DFT results

With DFT (r2SCAN), we obtain for ThNi$_2$Pt$_3$ in P6/mmm a net spin moment of 0.0 μB per atom. Calculations on Hg$_6$B$_8$O$_{15}$ in P2/c with r2SCAN+rVV10 yield a net spin moment of 0.0 μB per atom. Calculations on KCrI$_2$F$_2$ in P$\bar{6}$2m with r2SCAN+U yield a net spin moment of 0.0 μB per atom. With r2SCAN+rVV10, we obtain for PaUO$_5$ in Ima2 a net spin moment of 0.0 μB per atom. With r2SCAN+rVV10, we obtain for CdAu2SiTe4 in I-4 a net spin moment of 0.0 μB per atom. Calculations on NaGaH$_3$ in P$\bar{3}$ with DFT (r2SCAN) yield a net spin moment of 0.0 μB per atom. With DFT (PBE), we obtain for Y$_2$NCl$_3$ in C2/c a net spin moment of 0.0 μB per atom. With r2SCAN+rVV10, we obtain for In$_4$Se$_3$ in Pnnm a net spin moment of 0.0 μB per atom. With r2SCAN+U, we obtain for Ba$_8$Co$_8$O$_{23}$ in P1 a net spin moment of 0.0 μB per atom. With r2SCAN+U, we obtain for WF3 in R-3c a net spin moment of 0.0 μB per atom. Calculations on WFe$_4$NiAl$_4$ in R$\bar{3}$m with DFT (r2SCAN) yield a net spin moment of 0.0 μB per atom. With DFT (r2SCAN), we obtain for RuCrCa2O6 in P21/m a net spin moment of 0.0 μB per atom. Calculations on RbSrF$_3$ in R$\bar{3}$ with DFT (r2SCAN) yield a net spin moment of 0.0 μB per atom. With r2SCAN+U, we obtain for LiNiO2 in Pna21 a net spin moment of 0.0 μB per atom. With r2SCAN+rVV10, we obtain for KGeCl$_5$ in P4/m a net spin moment of 0.0 μB per atom. With DFT (r2SCAN), we obtain for PbOs$_2$O$_6$ in Cmmm a net spin moment of 0.0 μB per atom.